Simulation summary

According to r2SCAN+rVV10 with HSE06 band edges, Fm-3m Cu(100) on Fm-3m MnS(100) (remark: this method failed a lab check: a barrier's change between two metals on one substrate) has a Schottky barrier to the conduction band of 1.08 eV and a Schottky barrier to the valence band of 1.74 eV.

At the r2SCAN+rVV10 level, a Ti (0001)/Ga4GeO8 (20-1) stack (remark: this method failed a lab check: work of separation) shows a work per unit area to separate the interface into two free surfaces of 3.96 J m-2.

According to r2SCAN with hybrid band edges, amorphous GeO2/GaN (remark: a learned potential made the glass; this method failed a lab check: barrier for electrons) has a conduction-band offset ΔEc (GeO2 minus GaN) of 1.081 eV.

At the r2SCAN+rVV10 level, Cd(0001) on TiSi2(111) (C49 structure) shows a reversible work per unit area to separate the interface into two free surfaces of 1.16 J m-2, an interfacial work of adhesion (bounded above by 2γ of the metal) of 0.92 J m-2, a Young–Dupré contact angle of 0 ° and an interface distance d_int of 2.19 angstrom.

At the r2SCAN+rVV10 level, the AlF3 (11−20) (rhombohedral trifluoride structure)–Au (111) interface shows an interface distance d_int of 2.91 angstrom.

At the r2SCAN+rVV10 level, a VTe2 contact to InSe monolayer shows an unrelaxed work of separation W_sep of 0.235 J m-2, a vertical distance between the monolayer and the surface of 3.634 angstrom, a contact work function of 4.830 eV and a vacuum level change (sheet-covered minus bare surface) of 0.029 eV.

According to r2SCAN, crystalline Mo3W on amorphous Al2O3 with 4.5 O/nm² between them (remark: a learned potential made the glass) has a Φm,vac (separated metal slab) of 5.091 eV and an unrelaxed work of separation of 1.778 J m-2.

At the r2SCAN+rVV10 level, Pm-3m FeCo(110) on P63mc CdS(10-10) (remark: this method failed a lab check: work of separation) shows a work per unit area to separate the interface into two free surfaces of 1.63 J m-2.